With r²SCAN, we obtain for Y4SiSe3 in Pm-3m a 4d orbital population per Y atom (occupied states) of 2.1, a 3p orbital population per Si atom (occupied states) of 3.3, an EF-referenced center of mass of the occupied Si 3p partial DOS of -2.01 eV, a 4p orbital population per Se atom (occupied states) of 4.6 and an EF-referenced center of mass of the occupied Se 4p partial DOS of -5.03 eV.

With r²SCAN, we obtain for Fe2PtO in C2 a 3d orbital population per Fe atom (occupied states) of 6.3, an EF-referenced center of mass of the occupied Fe 3d partial DOS of -3.67 eV, a 5d orbital population per Pt atom (occupied states) of 9.1, an EF-referenced center of mass of the occupied Pt 5d partial DOS of -3.41 eV, a 2p orbital population per O atom (occupied states) of 5.1 and an EF-referenced center of mass of the occupied O 2p partial DOS of -5.37 eV.

With r2SCAN+rVV10, we obtain for GaGeTe3 in Cmc21 a 4s orbital population per Ga atom (occupied states) of 1.2, an EF-referenced center of mass of the occupied Ga 4s partial DOS of -7.04 eV, a 4p orbital population per Ga atom (occupied states) of 1.9, a 4s orbital population per Ge atom (occupied states) of 1.7, an EF-referenced center of mass of the occupied Ge 4s partial DOS of -7.70 eV and a 4p orbital population per Ge atom (occupied states) of 2.3.

With r²SCAN, we obtain for Zr6O in P-31c a 4d orbital population per Zr atom (occupied states) of 3.0, an EF-referenced center of mass of the occupied Zr 4d partial DOS of -1.52 eV, a 2p orbital population per O atom (occupied states) of 4.8 and an EF-referenced center of mass of the occupied O 2p partial DOS of -7.03 eV.

Calculations on LaCe2CuN4 in Cmcm with r²SCAN yield a 4f orbital population per Ce atom (occupied states) of 1.0, a band center ε_4f − E_VBM of occupied Ce states of -0.93 eV, a 3d orbital population per Cu atom (occupied states) of 9.5, a band center ε_3d − E_VBM of occupied Cu states of -2.22 eV, a 2p orbital population per N atom (occupied states) of 3.9 and a band center ε_2p − E_VBM of occupied N states of -1.93 eV.

With r²SCAN, we obtain for Li3YbSb2 in P-3m1 a 5d orbital population per Yb atom (occupied states) of 2.0, a 4f orbital population per Yb atom (occupied states) of 13.6, an EF-referenced center of mass of the occupied Yb 4f partial DOS of -0.86 eV, a 5s orbital population per Sb atom (occupied states) of 1.5, an EF-referenced center of mass of the occupied Sb 5s partial DOS of -8.61 eV and a 5p orbital population per Sb atom (occupied states) of 4.2.

With r²SCAN, we obtain for Y3FeAl3Sn2 in P-62m a 4d orbital population per Y atom (occupied states) of 2.2, an EF-referenced center of mass of the occupied Y 4d partial DOS of -2.18 eV, a 3d orbital population per Fe atom (occupied states) of 6.9, an EF-referenced center of mass of the occupied Fe 3d partial DOS of -1.90 eV, a 3p orbital population per Al atom (occupied states) of 2.2 and an EF-referenced center of mass of the occupied Al 3p partial DOS of -3.07 eV.

With r²SCAN, we obtain for TbRh2B2C in I4/mmm a 2p orbital population per C atom (occupied states) of 3.4 and an EF-referenced center of mass of the occupied C 2p partial DOS of -4.30 eV.

Calculations on V3GeN in Cmcm with r²SCAN yield a 2p orbital population per N atom (occupied states) of 4.1 and an EF-referenced center of mass of the occupied N 2p partial DOS of -6.43 eV.

Calculations on C8H12B2N4O5 in P21212 with r2SCAN+rVV10 yield a 2p orbital population per C atom (occupied states) of 2.7, a band center ε_2p − E_VBM of occupied C states of -4.71 eV, a 1s orbital population per H atom (occupied states) of 0.6, a band center ε_1s − E_VBM of occupied H states of -5.89 eV, a 2p orbital population per B atom (occupied states) of 1.3 and a band center ε_2p − E_VBM of occupied B states of -4.38 eV.

Calculations on AgSc(SeO4)2 in R-3 with r²SCAN yield a 4d orbital population per Ag atom (occupied states) of 10, a band center ε_4d − E_VBM of occupied Ag states of -0.72 eV, a 3d orbital population per Sc atom (occupied states) of 1.1, a band center ε_3d − E_VBM of occupied Sc states of -3.56 eV, a 4p orbital population per Se atom (occupied states) of 1.4 and a band center ε_4p − E_VBM of occupied Se states of -5.77 eV.

With r2SCAN+U, we obtain for NiSeO3·2H2O in P21/c a 3d orbital population per Ni atom (occupied states) of 8.2, a band center ε_3d − E_VBM of occupied Ni states of -2.19 eV, a 1s orbital population per H atom (occupied states) of 0.4, a band center ε_1s − E_VBM of occupied H states of -7.32 eV, a 4p orbital population per Se atom (occupied states) of 2.1 and a band center ε_4p − E_VBM of occupied Se states of -4.63 eV.

With r2SCAN+rVV10, we obtain for Nb3ICl7 in P3m1 a 4d orbital population per Nb atom (occupied states) of 3.8, a band center ε_4d − E_VBM of occupied Nb states of -3.31 eV, a 5p orbital population per I atom (occupied states) of 4.8, a band center ε_5p − E_VBM of occupied I states of -4.44 eV, a 3p orbital population per Cl atom (occupied states) of 5.3 and a band center ε_3p − E_VBM of occupied Cl states of -4.91 eV.

Calculations on Y3Mg2Sb3O14 in R-3m with r²SCAN yield a 2p orbital population per O atom (occupied states) of 5.1 and a band center ε_2p − E_VBM of occupied O states of -1.97 eV.

With r²SCAN, we obtain for GaTaO4 in C2/m a 2p orbital population per O atom (occupied states) of 4.9 and a band center ε_2p − E_VBM of occupied O states of -2.21 eV.

With r2SCAN+rVV10, we obtain for KCuHgBr4 in P21/m a 3p orbital population per K atom (occupied states) of 6.0, a band center ε_3p − E_VBM of occupied K states of -13.12 eV, a 3d orbital population per Cu atom (occupied states) of 9.7, a band center ε_3d − E_VBM of occupied Cu states of -1.27 eV, a 5d orbital population per Hg atom (occupied states) of 10 and a band center ε_5d − E_VBM of occupied Hg states of -6.42 eV.

With r²SCAN, we obtain for Nb4VNi4P4 in I4/m a 3p orbital population per P atom (occupied states) of 3.7 and an EF-referenced center of mass of the occupied P 3p partial DOS of -5.53 eV.

With r2SCAN+rVV10, we obtain for Sc2PuCl6 in C2/m a 3p orbital population per Cl atom (occupied states) of 5.3 and a band center ε_3p − E_VBM of occupied Cl states of -5.49 eV.

Calculations on La5AgGa4 in P4/mmm with r²SCAN yield a 5d orbital population per La atom (occupied states) of 2.2, an EF-referenced center of mass of the occupied La 5d partial DOS of -1.84 eV, a 4f orbital population per La atom (occupied states) of 0.2, an EF-referenced center of mass of the occupied La 4f partial DOS of -1.06 eV, a 4d orbital population per Ag atom (occupied states) of 9.8 and an EF-referenced center of mass of the occupied Ag 4d partial DOS of -4.94 eV.

Calculations on Co2Ni6Rh in C2/m with r²SCAN yield a 3d orbital population per Co atom (occupied states) of 7.7, an EF-referenced center of mass of the occupied Co 3d partial DOS of -2.93 eV, a 3d orbital population per Ni atom (occupied states) of 8.8, an EF-referenced center of mass of the occupied Ni 3d partial DOS of -2.38 eV, a 4d orbital population per Rh atom (occupied states) of 8.4 and an EF-referenced center of mass of the occupied Rh 4d partial DOS of -3.38 eV.

Calculations on Pu2Ni17 in P63/mmc with r²SCAN yield a 6d orbital population per Pu atom (occupied states) of 3.0, an EF-referenced center of mass of the occupied Pu 6d partial DOS of -3.32 eV, a 5f orbital population per Pu atom (occupied states) of 5.3, an EF-referenced center of mass of the occupied Pu 5f partial DOS of -1.13 eV, a 3d orbital population per Ni atom (occupied states) of 8.8 and an EF-referenced center of mass of the occupied Ni 3d partial DOS of -2.17 eV.

With r²SCAN, we obtain for ordered Ta3Ga0.5Al0.5 in R-3 a 3p orbital population per Al atom (occupied states) of 2.4 and an EF-referenced center of mass of the occupied Al 3p partial DOS of -2.95 eV.

With r2SCAN+rVV10, we obtain for Hg(NH2)Cl in Pmma a 3p orbital population per Cl atom (occupied states) of 5.7 and a band center ε_3p − E_VBM of occupied Cl states of -1.33 eV.

With r²SCAN, we obtain for LuCd3 in Cmcm a 5d orbital population per Lu atom (occupied states) of 2.9, an EF-referenced center of mass of the occupied Lu 5d partial DOS of -1.88 eV, a 4f orbital population per Lu atom (occupied states) of 14, an EF-referenced center of mass of the occupied Lu 4f partial DOS of -5.51 eV, a 4d orbital population per Cd atom (occupied states) of 10 and an EF-referenced center of mass of the occupied Cd 4d partial DOS of -9.19 eV.

With r²SCAN, we obtain for Ba2MgAl3Sn4 in P-4m2 a 5p orbital population per Ba atom (occupied states) of 6.0, an EF-referenced center of mass of the occupied Ba 5p partial DOS of -14.44 eV, a 3p orbital population per Al atom (occupied states) of 2.2, an EF-referenced center of mass of the occupied Al 3p partial DOS of -3.83 eV, a 5s orbital population per Sn atom (occupied states) of 1.4 and an EF-referenced center of mass of the occupied Sn 5s partial DOS of -7.62 eV.

With r²SCAN, we obtain for Cu2Ag7 in I4/mmm a 3d orbital population per Cu atom (occupied states) of 9.8, an EF-referenced center of mass of the occupied Cu 3d partial DOS of -2.53 eV, a 4d orbital population per Ag atom (occupied states) of 9.9 and an EF-referenced center of mass of the occupied Ag 4d partial DOS of -4.88 eV.

With r²SCAN, we obtain for Sc2Cu4Ga3Al in P-4m2 a 3d orbital population per Sc atom (occupied states) of 1.8, an EF-referenced center of mass of the occupied Sc 3d partial DOS of -1.72 eV, a 3d orbital population per Cu atom (occupied states) of 9.7, an EF-referenced center of mass of the occupied Cu 3d partial DOS of -3.55 eV, a 4s orbital population per Ga atom (occupied states) of 1.3 and an EF-referenced center of mass of the occupied Ga 4s partial DOS of -6.84 eV.

With r2SCAN+rVV10, we obtain for Cs2Nd2US6 in C2/m a 5p orbital population per Cs atom (occupied states) of 6.0, a band center ε_5p − E_VBM of occupied Cs states of -8.89 eV, a 5d orbital population per Nd atom (occupied states) of 1.8, a 6d orbital population per U atom (occupied states) of 2.3, a 5f orbital population per U atom (occupied states) of 2.9 and a band center ε_5f − E_VBM of occupied U states of -0.73 eV.

Calculations on Mo2SbSe2 in P21/m with r²SCAN yield a 4p orbital population per Se atom (occupied states) of 4.2 and an EF-referenced center of mass of the occupied Se 4p partial DOS of -4.30 eV.

With r²SCAN, we obtain for Ca3Au2In9 in Immm a 5d orbital population per Au atom (occupied states) of 9.7, an EF-referenced center of mass of the occupied Au 5d partial DOS of -4.95 eV, a 5s orbital population per In atom (occupied states) of 1.2, an EF-referenced center of mass of the occupied In 5s partial DOS of -5.91 eV, a 5p orbital population per In atom (occupied states) of 2.4 and an EF-referenced center of mass of the occupied In 5p partial DOS of -3.11 eV.

With r2SCAN+rVV10, we obtain for RbTiSeS2 in P-1 a 4p orbital population per Rb atom (occupied states) of 6.0, a band center ε_4p − E_VBM of occupied Rb states of -10.53 eV, a 3d orbital population per Ti atom (occupied states) of 2.6, a 4p orbital population per Se atom (occupied states) of 4.5, a band center ε_4p − E_VBM of occupied Se states of -2.21 eV and a 3p orbital population per S atom (occupied states) of 4.7.

Calculations on HfTiNbRh in P4mm with r²SCAN yield a 5d orbital population per Hf atom (occupied states) of 3.0, an EF-referenced center of mass of the occupied Hf 5d partial DOS of -2.22 eV, a 3d orbital population per Ti atom (occupied states) of 2.8, an EF-referenced center of mass of the occupied Ti 3d partial DOS of -1.71 eV, a 4d orbital population per Nb atom (occupied states) of 4.4 and an EF-referenced center of mass of the occupied Nb 4d partial DOS of -1.61 eV.